First-principles data

Formula	Space group	System	Method	Result
Ga3B3As4Sb2	P3m1	-	HSE	energy of formation -0.03 eV/atom
Au3TeF8	C222, #21	-	r2SCAN-L	density of states within about 0.4 eV of the Fermi level 0.522 states/eV per atom
CsCl-type PtAl	-	-	PET-OMat-S (machine-learned potential)	shear modulus (Hill average) 31.22 GPa; Young's modulus (Hill average) 88.59 GPa; elastic constant C11 191.5 GPa; elastic constant C12 176.7 GPa; elastic constant C44 72.55 GPa; Poisson's ratio (Hill average) 0.419
Ba2RuZnO6	I4/mmm	on the lattice of Sr2RuZnO6	HSE	largest spin moment on one atom 1.103 μB